The neutral Ni vacancy in SrNiGe [#62] (Ni-rich) was studied in DFT (r2SCAN), where its unrelaxed defect formation energy equals 1.21 eV and its Δμ_tot equals 0.0 μ_B.
Within r²SCAN+rVV10, the neutral F vacancy in sodium tetrafluoroantimonate(III) (NaSbF4) [#14] (site 4e at 0.26 0.6 0.16, F-rich) is found to have an unrelaxed defect formation energy of 5.19 eV and a Δμ_tot of 1 μ_B.